Relaxed structures from a DFT study of interstitial H near the interface of SiO2 on the polar faces of Al0.25Ga0.75N

They can include metastable forms and reference structures, such as a clean host or a free molecule. Learned potentials proposed many of the starting structures, and made any amorphous part.

A periodic cell (Al20Ga59H7N75O73Si33, net moment 1 μB), relaxed in r2SCAN:
267
Lattice="11.4786 0 0 -0.4415 11.4701 0 0.8757 -0.6175 24.9292" pbc="T T T"
N 2.296 8.833 0.441
N 8.492 7.168 0.484
N 4.623 11.058 0.575
N 9.398 4.151 0.679
N 6.238 4.889 0.731
N 3.292 5.713 0.705
N 0.159 6.44 0.702
N 5.422 7.935 0.667
N 1.024 3.387 0.833
N 10.753 9.558 0.839
N 7.786 10.32 0.834
N 1.878 0.41 0.858
N 10.373 1.125 0.922
N 7.229 1.894 0.85
N 4.13 2.691 0.937
Ga 10.291 7.706 1.229
Ga 4.092 9.296 1.207
Ga 6.792 0.078 1.341
Ga 3.744 0.844 1.301
Ga 11.149 4.694 1.334
Ga 8.025 5.4 1.252
Ga 1.921 7.025 1.265
Ga 7.219 8.511 1.298
Al 1.051 10.061 1.277
Ga 9.013 2.385 1.4
Ga 2.779 3.969 1.403
Al 5.019 6.176 1.352
Al 9.485 10.849 1.432
Al 0.592 1.65 1.451
Ga 5.912 3.16 1.475
N 8.024 5.445 3.242
N 5.014 6.25 3.242
N 10.274 7.718 3.209
N 7.164 8.486 3.249
N 4.106 9.231 3.214
N 1.102 9.981 3.195
N 6.777 0.082 3.293
N 3.727 0.855 3.277
N 0.625 1.64 3.315
N 8.979 2.401 3.345
N 2.783 3.99 3.332
N 11.163 4.689 3.281
N 1.978 7.007 3.255
N 9.447 10.793 3.305
N 5.928 3.184 3.383
Ga 1.951 0.327 3.871
Ga 10.327 1.12 3.926
Ga 4.124 2.66 3.933
Ga 1.021 3.432 3.939
Ga 9.385 4.21 3.92
Al 6.297 4.971 3.915
Al 3.279 5.735 3.903
Ga 0.167 6.479 3.869
Ga 8.512 7.218 3.887
Al 5.427 7.998 3.855
Al 2.384 8.758 3.876
Ga 10.783 9.499 3.858
Ga 7.665 10.271 3.91
Ga 4.574 11.023 3.91
Ga 7.217 1.864 3.959
H 4.585 4.527 4.755
N 1.938 0.341 5.819
N 6.344 4.98 5.832
N 3.221 5.772 5.829
N 0.183 6.455 5.847
N 8.526 7.25 5.844
N 5.416 8.029 5.773
N 2.404 8.744 5.807
N 10.776 9.515 5.808
N 10.321 1.113 5.862
N 7.194 1.838 5.898
N 4.113 2.639 5.891
N 0.995 3.446 5.873
N 9.447 4.215 5.87
N 7.625 10.311 5.87
N 4.601 11.007 5.88
Al 1.915 6.997 6.425
Al 4.142 9.256 6.448
Ga 9.433 10.782 6.446
Al 6.767 0.088 6.48
Ga 3.699 0.832 6.479
Ga 0.618 1.624 6.47
Ga 8.983 2.399 6.454
Ga 5.904 3.182 6.493
Ga 2.777 3.958 6.461
Al 11.186 4.699 6.451
Ga 8.099 5.47 6.522
Ga 5.015 6.258 6.514
Ga 10.304 7.748 6.456
Ga 7.177 8.509 6.493
Ga 1.056 10.035 6.452
N 11.187 4.671 8.337
N 1.928 6.967 8.327
N 6.763 0.109 8.379
N 3.674 0.885 8.435
N 0.653 1.58 8.415
N 8.98 2.387 8.375
N 5.869 3.228 8.446
N 2.812 3.921 8.395
N 10.279 7.775 8.406
N 4.18 9.233 8.365
N 1.069 10.098 8.421
N 9.442 10.769 8.384
N 8.041 5.447 8.475
N 5.063 6.25 8.505
N 7.135 8.483 8.461
Al 4.119 2.676 8.942
Ga 0.118 6.466 8.945
Ga 2.382 8.764 8.921
Al 1.959 0.371 9.049
Ga 10.312 1.104 8.973
Ga 7.212 1.909 9.025
Ga 1.033 3.393 9.039
Ga 9.421 4.166 9.021
Ga 3.274 5.689 9.033
Ga 7.662 10.284 9.002
Ga 4.564 11.044 9.028
Al 6.324 4.953 9.135
Ga 8.518 7.245 9.107
Ga 10.781 9.54 9.075
Al 5.425 8.013 9.154
N 4.088 2.729 10.78
N 10.304 1.121 10.879
N 9.437 4.104 10.933
N 0.155 6.491 10.869
N 2.364 8.69 10.858
N 7.696 10.292 10.921
N 1.994 0.392 11
N 7.258 1.917 10.977
N 0.995 3.31 10.985
N 3.204 5.724 11.021
N 8.539 7.247 11.048
N 4.535 11.025 11.019
N 6.319 4.933 11.097
N 5.345 8.082 11.147
N 10.831 9.581 11.077
Al 1.877 6.956 11.191
Ga 6.797 0.115 11.524
Ga 3.807 1.004 11.509
Ga 11.201 4.674 11.523
Ga 9.437 10.833 11.536
Al 0.553 1.541 11.564
Al 9.024 2.37 11.56
Ga 5.822 3.083 11.58
Ga 1.181 10.055 11.58
Ga 2.751 3.893 11.656
Ga 8.164 5.41 11.662
Ga 10.333 7.743 11.746
Ga 7.221 8.542 11.689
Al 3.946 9.339 11.661
Ga 4.977 6.216 11.8
O 5.072 1.974 13.032
O 2.674 9.76 13.109
O 11.716 0.951 13.181
H 2.801 3.784 13.175
O 6.949 -0.063 13.295
O 9.312 2.13 13.252
O 11.397 5.138 13.263
H 10.54 7.859 13.259
O 8.7 5.261 13.377
O 7.527 8.913 13.459
O 4.99 6.034 13.627
O 9.091 11.034 13.745
Si 10.299 1.079 13.963
Si 7.505 10.408 14.045
Si 10.09 5.237 14.188
Si 5.207 2.272 14.642
O 3.272 7.699 14.602
Si 3.007 9.283 14.678
O 6.386 3.414 14.761
O 4.401 10.043 14.905
Si 4.139 6.361 14.957
O 3.735 2.718 15.145
O 10.153 3.998 15.219
O 2.997 5.234 15.243
O 10.105 6.549 15.175
O 10.63 1.456 15.498
O 5.614 1.018 15.564
O 6.924 10.475 15.567
O 1.154 3.239 15.676
Si 2.689 3.75 15.819
O 1.895 9.549 15.821
O 7.756 5.591 15.886
Si 5.377 10.916 15.855
Si 11.068 2.953 16.01
Si 7.122 4.077 16.058
O 5.041 6.598 16.325
Si 8.951 6.669 16.284
O 8.641 8.268 16.513
O 10.925 9.658 16.643
O 8.132 3.01 16.736
O 5.918 4.279 17.13
Si 0.972 9.395 17.164
Si 9.477 9.394 17.346
O 4.879 10.564 17.344
O 2.97 3.781 17.389
O 10.623 3.066 17.576
O 8.619 10.748 17.624
Si 5.583 5.775 17.654
O 9.466 6.181 17.742
O 1.075 7.934 17.907
Si 9.065 2.97 18.073
O 1.44 10.537 18.238
O 6.914 6.287 18.481
Si 3.126 4.613 18.743
O 4.379 5.645 18.715
O 9.878 8.91 18.845
Si 5.369 -0.455 18.898
O 8.881 1.591 18.874
Si 8.423 5.784 18.92
Si 8.473 0.04 18.954
O 1.82 5.54 18.969
O 4.484 0.895 19.102
O 8.57 4.17 19.061
O 6.898 -0.066 19.153
Si 1.378 7.066 19.272
Si 1.685 -0.37 19.763
O 3.395 3.438 19.808
O 4.447 9.732 19.786
O 2.099 1.181 19.963
O 2.603 7.814 20.013
Si 3.584 1.858 20.07
Si 9.952 9.841 20.183
O 11.187 10.873 20.177
O 8.897 6.501 20.284
O 11.571 6.891 20.263
O 8.653 10.781 20.264
Si 3.269 9.109 20.716
O 2.144 10.269 20.814
Si 10.183 7.125 21.052
O 10.043 8.718 21.322
O 4.343 1.891 21.492
O 5.795 -0.261 22.068
O 3.646 8.662 22.238
Si 5.253 1.153 22.581
O 10.106 6.453 22.557
O 6.158 8.633 23.13
O 5.349 4.176 23.221
O 1.554 7.311 23.234
O 11.483 4.272 23.28
O 2.754 4.703 23.326
O 6.451 1.93 23.357
O 10.203 1.909 23.375
O 8.784 4.098 23.369
O 7.402 6.247 23.384
O 1.553 0.875 23.485
O 4.685 6.605 23.524
Si 2.699 8.377 23.545
Ga 6.023 10.368 23.511
O 8.21 -0.569 23.554
O 8.738 8.321 23.566
O 10.344 10.343 23.604
O 4.135 0.644 23.722
Ga 7.021 3.713 23.713
Ga 1.192 5.57 23.675
Si 8.959 6.734 23.672
O 2.002 9.859 23.666
Si 10.21 3.455 23.79
Si 4.205 5.072 23.832
Si 6.155 7.236 23.819
Ga 11.286 0.586 23.871
Si 2.72 -0.059 24.026
Si 8.871 9.851 23.99
H 1.92 2.756 24.736
H 11.574 9.033 24.747
H 8.076 1.244 24.754
H 5.097 2.113 24.852

A periodic cell (Al20Ga59H7N75O73Si33, net moment 1 μB), relaxed in r2SCAN:
267
Lattice="11.4786 0 0 -0.4415 11.4701 0 0.8757 -0.6175 24.9292" pbc="T T T"
N 2.276 8.831 0.416
N 8.475 7.164 0.47
N 4.61 11.049 0.566
N 9.382 4.141 0.663
N 6.222 4.878 0.725
N 3.271 5.701 0.693
N 0.134 6.431 0.668
N 5.401 7.917 0.664
N 1.862 0.403 0.845
N 1.003 3.375 0.815
N 10.736 9.558 0.823
N 7.767 10.311 0.824
N 10.352 1.118 0.914
N 7.209 1.887 0.853
N 4.121 2.674 0.921
Ga 8.013 5.394 1.235
Ga 1.891 7.026 1.221
Ga 10.276 7.706 1.202
Ga 4.074 9.288 1.191
Ga 6.776 0.069 1.341
Ga 3.728 0.83 1.292
Ga 11.132 4.688 1.315
Al 4.999 6.158 1.348
Ga 7.2 8.502 1.289
Al 1.033 10.056 1.265
Al 0.572 1.639 1.44
Ga 8.995 2.38 1.395
Ga 2.762 3.942 1.371
Al 9.464 10.842 1.426
Ga 5.894 3.153 1.48
N 8.016 5.444 3.222
N 1.938 7.018 3.203
N 10.267 7.723 3.176
N 7.139 8.471 3.237
N 4.086 9.221 3.192
N 1.087 9.981 3.183
N 6.762 0.076 3.294
N 3.713 0.843 3.268
N 0.606 1.629 3.304
N 8.958 2.399 3.34
N 2.778 3.964 3.303
N 11.151 4.683 3.263
N 4.97 6.201 3.255
N 9.425 10.785 3.299
N 5.893 3.193 3.391
Al 3.2 5.726 3.787
Ga 0.139 6.479 3.847
Al 5.396 7.977 3.84
Ga 10.77 9.498 3.849
Ga 1.937 0.322 3.864
Ga 10.306 1.114 3.921
Ga 4.107 2.645 3.922
Ga 1.007 3.421 3.921
Ga 9.372 4.206 3.913
Al 6.297 4.966 3.899
Ga 8.513 7.22 3.861
Al 2.367 8.756 3.857
Ga 7.644 10.257 3.911
Ga 4.56 11.009 3.909
Ga 7.194 1.865 3.962
N 3.025 5.691 5.688
N 5.385 8.071 5.731
N 1.936 0.344 5.813
N 6.347 4.92 5.782
N 0.171 6.448 5.828
N 8.581 7.26 5.802
N 2.392 8.739 5.793
N 10.782 9.526 5.801
N 10.308 1.11 5.857
N 7.186 1.829 5.901
N 4.107 2.648 5.869
N 0.973 3.426 5.857
N 9.45 4.208 5.864
H 3.975 5.936 5.943
N 7.627 10.306 5.874
N 4.591 11.009 5.882
Ga 2.746 3.901 6.449
Al 11.183 4.693 6.444
Al 1.873 7.011 6.409
Ga 10.323 7.757 6.447
Al 4.13 9.255 6.449
Ga 1.057 10.041 6.449
Ga 9.432 10.783 6.447
Al 6.763 0.08 6.485
Ga 3.698 0.839 6.473
Ga 0.603 1.612 6.464
Ga 8.974 2.397 6.456
Ga 5.893 3.18 6.491
Ga 8.131 5.48 6.522
Ga 7.222 8.507 6.515
Ga 5.733 6.463 6.791
N 11.204 4.67 8.332
N 1.945 6.966 8.303
N 6.771 0.117 8.385
N 3.683 0.895 8.433
N 0.663 1.583 8.411
N 8.99 2.386 8.379
N 2.826 3.925 8.378
N 10.292 7.776 8.402
N 4.194 9.233 8.373
N 1.082 10.097 8.42
N 9.456 10.777 8.387
N 5.879 3.238 8.451
N 8.069 5.433 8.5
N 7.156 8.521 8.513
N 5.097 6.26 8.62
Al 4.133 2.683 8.947
Ga 0.132 6.466 8.943
Ga 2.395 8.761 8.923
Al 1.969 0.374 9.047
Ga 10.325 1.109 8.978
Ga 7.22 1.914 9.031
Ga 1.046 3.395 9.038
Ga 9.446 4.159 9.036
Ga 3.286 5.693 9.026
Ga 7.68 10.311 9.029
Ga 4.572 11.051 9.031
Ga 8.529 7.248 9.118
Ga 10.791 9.542 9.076
Al 6.359 4.934 9.2
Al 5.444 8.05 9.223
N 4.105 2.735 10.785
N 10.32 1.127 10.884
N 9.46 4.103 10.949
N 0.172 6.493 10.867
N 2.378 8.69 10.862
N 7.715 10.308 10.949
N 2.004 0.395 10.999
N 7.272 1.921 10.985
N 1.013 3.313 10.984
N 3.216 5.726 11.027
N 4.547 11.031 11.025
N 6.342 4.927 11.142
N 8.555 7.249 11.064
N 10.843 9.584 11.079
Al 1.891 6.958 11.21
N 5.36 8.1 11.193
Ga 6.808 0.122 11.542
Ga 3.814 1.008 11.507
Ga 11.223 4.677 11.532
Al 0.567 1.546 11.569
Al 9.039 2.371 11.571
Ga 5.837 3.08 11.605
Ga 1.192 10.056 11.577
Ga 9.457 10.842 11.551
Ga 2.766 3.898 11.662
Ga 8.19 5.411 11.683
Ga 10.352 7.746 11.75
Ga 7.245 8.552 11.712
Al 3.953 9.35 11.682
Ga 4.989 6.22 11.816
O 5.086 1.975 13.043
O 2.681 9.764 13.114
O 11.729 0.96 13.188
H 2.811 3.779 13.181
O 6.959 -0.061 13.313
O 9.323 2.132 13.264
O 11.424 5.149 13.271
H 10.577 7.861 13.261
O 8.728 5.265 13.394
O 7.554 8.918 13.481
O 4.994 6.034 13.642
O 9.107 11.041 13.766
Si 10.314 1.085 13.975
Si 7.522 10.415 14.062
Si 10.119 5.246 14.201
O 3.28 7.707 14.613
Si 5.223 2.279 14.651
Si 3.014 9.291 14.685
O 6.403 3.418 14.766
O 4.406 10.055 14.908
Si 4.143 6.368 14.969
O 3.75 2.729 15.148
O 10.181 4.007 15.231
O 10.126 6.56 15.187
O 2.998 5.243 15.255
O 10.645 1.462 15.51
O 5.626 1.026 15.577
O 6.932 10.479 15.581
O 1.172 3.236 15.695
Si 2.704 3.755 15.828
O 1.897 9.558 15.823
O 7.769 5.599 15.889
Si 5.385 10.923 15.861
Si 11.086 2.957 16.025
Si 7.137 4.085 16.062
O 5.045 6.605 16.336
Si 8.965 6.676 16.289
O 8.647 8.273 16.519
O 10.926 9.669 16.642
O 8.147 3.019 16.741
O 5.931 4.287 17.133
Si 0.971 9.402 17.162
Si 9.48 9.402 17.35
O 4.884 10.568 17.348
O 2.996 3.784 17.396
O 10.634 3.069 17.59
O 8.621 10.754 17.631
Si 5.592 5.78 17.661
O 9.476 6.186 17.748
O 1.07 7.938 17.901
Si 9.075 2.975 18.082
O 1.438 10.541 18.239
O 6.923 6.294 18.485
Si 3.137 4.62 18.749
O 4.393 5.649 18.727
O 9.886 8.917 18.847
Si 5.371 -0.448 18.9
O 8.886 1.596 18.882
Si 8.431 5.79 18.923
Si 8.475 0.046 18.962
O 1.829 5.548 18.96
O 4.483 0.901 19.099
O 8.579 4.176 19.068
O 6.899 -0.056 19.16
Si 1.378 7.071 19.265
Si 1.684 -0.36 19.76
O 3.395 3.448 19.818
O 4.45 9.736 19.784
O 2.095 1.193 19.952
O 2.597 7.827 20.006
Si 3.581 1.864 20.066
Si 9.958 9.846 20.186
O 11.189 10.883 20.182
O 8.898 6.511 20.286
O 11.573 6.884 20.259
O 8.655 10.781 20.27
Si 3.267 9.119 20.711
O 2.15 10.285 20.812
Si 10.189 7.127 21.052
O 10.059 8.721 21.322
O 4.337 1.889 21.489
O 5.785 -0.27 22.059
O 3.637 8.665 22.233
Si 5.241 1.142 22.574
O 10.104 6.452 22.556
O 6.142 8.625 23.136
O 5.335 4.163 23.211
O 1.541 7.301 23.209
O 11.467 4.253 23.256
O 2.739 4.694 23.309
O 6.438 1.917 23.356
O 10.18 1.897 23.361
O 8.766 4.088 23.355
O 7.39 6.241 23.374
O 8.195 -0.572 23.546
O 1.534 0.873 23.477
O 4.672 6.592 23.51
O 8.723 8.319 23.547
Si 2.676 8.376 23.528
Ga 6.01 10.362 23.505
Ga 1.17 5.559 23.644
O 1.972 9.855 23.647
O 10.328 10.336 23.598
O 4.118 0.629 23.708
Ga 7.006 3.701 23.706
Si 8.946 6.733 23.66
Si 10.192 3.443 23.773
Si 4.19 5.061 23.817
Si 6.139 7.223 23.814
Ga 11.267 0.58 23.862
Si 2.7 -0.066 24.012
Si 8.855 9.846 23.981
H 1.891 2.737 24.719
H 11.556 9.045 24.732
H 8.051 1.237 24.756
H 5.106 2.089 24.838

A periodic cell (Al20Ga59H7N75O73Si33, charge +1), relaxed in HSE06:
267
Lattice="11.4786 0 0 -0.4415 11.4701 0 0.8757 -0.6175 24.9292" pbc="T T T"
N 2.273 8.841 0.414
N 8.537 7.162 0.471
N 4.635 11.131 0.581
N 9.407 4.156 0.683
N 6.267 4.837 0.71
N 3.267 5.671 0.694
N 0.18 6.436 0.699
N 10.751 9.564 0.845
N 7.803 10.361 0.815
N 1.886 0.412 0.867
N 10.377 1.135 0.925
N 7.241 1.891 0.871
N 1.027 3.383 0.854
N 5.426 7.903 0.866
N 4.137 2.702 0.958
Ga 4.008 9.405 1.097
Ga 8.037 5.396 1.248
Ga 10.332 7.704 1.239
Ga 7.376 8.548 1.233
Ga 3.736 0.872 1.333
Ga 11.157 4.696 1.339
Al 4.992 6.011 1.311
Ga 1.93 7.022 1.259
Al 1.04 10.071 1.287
Ga 6.804 0.088 1.371
Ga 9.024 2.394 1.41
Ga 2.768 3.949 1.44
Al 9.5 10.87 1.442
Al 0.591 1.649 1.463
Ga 5.921 3.138 1.506
Al 5.404 7.995 2.964
N 4.073 9.269 3.124
N 8.031 5.454 3.236
N 5 6.189 3.208
N 1.984 7.016 3.246
N 10.276 7.719 3.213
N 7.183 8.494 3.188
N 1.101 9.983 3.2
N 6.778 0.083 3.31
N 3.729 0.858 3.297
N 0.628 1.642 3.324
N 11.172 4.693 3.284
N 9.44 10.791 3.312
N 8.977 2.407 3.352
N 5.914 3.207 3.415
N 2.809 4 3.368
Ga 1.95 0.328 3.887
Ga 10.326 1.124 3.937
Ga 9.395 4.212 3.93
Al 6.324 4.98 3.927
Al 3.265 5.753 3.914
Ga 0.17 6.481 3.88
Ga 8.511 7.22 3.896
Al 2.389 8.761 3.874
Ga 10.783 9.501 3.869
Ga 7.658 10.271 3.928
Ga 4.577 11.021 3.922
Ga 7.217 1.875 3.98
Ga 4.125 2.658 3.96
Ga 1.028 3.436 3.954
H 5.511 7.912 5.051
N 1.943 0.339 5.827
N 6.324 4.977 5.82
N 3.25 5.757 5.814
N 0.198 6.453 5.848
N 8.527 7.251 5.847
N 2.421 8.742 5.802
N 10.781 9.511 5.813
N 10.323 1.112 5.866
N 7.196 1.832 5.908
N 4.119 2.65 5.893
N 0.997 3.444 5.88
N 9.442 4.219 5.873
N 7.628 10.297 5.879
N 4.601 10.999 5.883
N 5.433 8.011 6.052
Al 1.94 6.984 6.429
Al 6.77 0.081 6.497
Ga 3.7 0.843 6.489
Ga 0.62 1.621 6.482
Ga 8.987 2.398 6.466
Ga 5.904 3.179 6.5
Ga 2.779 3.956 6.466
Al 11.188 4.698 6.461
Ga 8.083 5.465 6.53
Ga 10.317 7.742 6.468
Al 4.112 9.286 6.514
Ga 1.059 10.032 6.464
Ga 9.442 10.784 6.459
Ga 5.002 6.181 6.593
Ga 7.245 8.519 6.585
N 11.188 4.668 8.34
N 1.94 6.961 8.326
N 6.765 0.102 8.389
N 3.679 0.885 8.437
N 0.656 1.574 8.419
N 8.983 2.383 8.38
N 5.872 3.227 8.448
N 2.813 3.921 8.396
N 10.284 7.77 8.412
N 4.176 9.237 8.405
N 1.073 10.091 8.425
N 9.444 10.765 8.39
N 8.037 5.446 8.478
N 7.153 8.483 8.517
N 5.06 6.231 8.55
Ga 0.129 6.462 8.949
Ga 2.377 8.755 8.947
Ga 10.316 1.1 8.982
Ga 7.214 1.907 9.034
Al 4.12 2.677 8.951
Ga 1.034 3.388 9.044
Ga 9.422 4.164 9.025
Ga 7.67 10.292 9.037
Al 1.963 0.368 9.06
Ga 3.267 5.679 9.068
Ga 8.531 7.233 9.139
Ga 10.783 9.538 9.092
Ga 4.566 11.049 9.055
Al 6.329 4.942 9.169
Al 5.427 8.007 9.188
N 4.091 2.727 10.783
N 10.304 1.114 10.88
N 9.436 4.103 10.931
N 0.159 6.486 10.869
N 2.359 8.681 10.874
N 7.703 10.296 10.943
N 2 0.388 11.006
N 7.258 1.913 10.979
N 0.992 3.307 10.984
N 3.198 5.721 11.04
N 4.535 11.025 11.031
N 6.32 4.927 11.118
N 8.545 7.239 11.07
N 10.834 9.582 11.086
Al 1.872 6.951 11.218
N 5.347 8.078 11.164
Ga 6.799 0.114 11.539
Ga 3.809 1.006 11.524
Ga 11.198 4.669 11.529
Al 0.552 1.536 11.561
Al 9.029 2.367 11.557
Ga 5.823 3.077 11.589
Ga 1.183 10.054 11.596
Ga 9.442 10.834 11.567
Ga 2.746 3.884 11.661
Ga 8.166 5.401 11.68
Ga 7.225 8.541 11.701
Al 3.944 9.336 11.67
Ga 4.975 6.213 11.817
Ga 10.342 7.739 11.755
O 5.061 1.972 13.032
O 2.672 9.745 13.114
O 11.714 0.931 13.171
O 9.324 2.129 13.244
H 2.792 3.754 13.181
O 6.941 -0.067 13.305
O 11.385 5.145 13.261
H 10.569 7.856 13.271
O 8.699 5.234 13.388
O 7.531 8.918 13.464
O 4.972 6.044 13.639
O 9.085 11.037 13.727
Si 10.303 1.077 13.956
Si 7.501 10.409 14.048
Si 10.087 5.228 14.198
Si 5.193 2.26 14.646
O 3.25 7.688 14.625
Si 2.996 9.271 14.688
O 6.369 3.399 14.773
O 4.39 10.026 14.917
Si 4.119 6.352 14.969
O 3.721 2.705 15.141
O 10.167 3.992 15.226
O 2.983 5.217 15.234
O 10.085 6.542 15.177
O 10.632 1.448 15.488
O 5.594 1.001 15.559
O 6.919 10.473 15.566
O 1.152 3.218 15.691
Si 2.681 3.737 15.818
O 1.876 9.547 15.818
O 7.736 5.582 15.887
Si 5.37 10.905 15.853
Si 11.067 2.939 16.016
Si 7.108 4.068 16.063
O 5.016 6.574 16.339
Si 8.932 6.655 16.285
O 8.628 8.251 16.524
O 10.909 9.642 16.644
O 8.127 3.01 16.734
O 5.911 4.265 17.139
Si 0.955 9.383 17.157
Si 9.463 9.379 17.349
O 4.888 10.556 17.346
O 2.973 3.778 17.384
O 10.611 3.041 17.578
O 8.604 10.728 17.631
Si 5.567 5.756 17.662
O 9.444 6.16 17.739
O 1.07 7.924 17.9
Si 9.055 2.957 18.071
O 1.417 10.521 18.235
O 6.897 6.267 18.489
Si 3.115 4.598 18.742
O 4.372 5.623 18.731
O 9.873 8.904 18.848
O 8.858 1.578 18.866
Si 8.404 5.761 18.913
Si 4.927 10.997 18.897
Si 8.462 0.028 18.953
O 1.807 5.525 18.965
O 4.478 0.871 19.106
O 8.562 4.152 19.065
O 6.891 -0.089 19.177
Si 1.369 7.051 19.256
Si 1.678 -0.393 19.758
O 3.37 3.415 19.8
O 4.448 9.71 19.785
O 2.096 1.153 19.969
O 2.597 7.788 20.004
Si 3.573 1.839 20.056
Si 9.944 9.835 20.178
O 11.189 10.851 20.196
O 8.881 6.484 20.274
O 11.561 6.889 20.252
O 8.655 10.783 20.264
Si 3.263 9.082 20.696
O 2.142 10.238 20.8
Si 10.166 7.121 21.021
O 10.012 8.707 21.316
O 4.338 1.889 21.479
O 5.772 -0.268 22.086
O 3.638 8.625 22.227
O 10.086 6.454 22.534
Si 5.234 1.156 22.57
O 5.371 4.181 23.221
O 11.483 4.289 23.291
O 2.766 4.74 23.284
O 1.518 7.335 23.251
O 6.444 1.913 23.35
O 10.203 1.923 23.387
O 8.788 4.115 23.373
O 6.108 8.671 23.421
O 8.245 -0.55 23.519
O 1.559 0.906 23.524
O 7.401 6.276 23.486
Si 2.668 8.398 23.52
Ga 6.053 10.448 23.533
O 4.719 6.595 23.616
O 8.742 8.33 23.594
O 10.373 10.352 23.605
O 4.131 0.675 23.733
Ga 7.037 3.669 23.688
Ga 1.2 5.581 23.661
Si 8.979 6.741 23.666
O 2.013 9.889 23.651
Si 10.215 3.468 23.791
Si 4.211 5.056 23.822
Ga 11.292 0.602 23.867
Si 2.726 -0.038 24.035
Si 6.16 7.224 23.959
Si 8.897 9.874 23.969
H 8.084 1.243 24.777
H 1.93 2.736 24.76
H 11.572 9.045 24.755
H 5.095 2.11 24.873
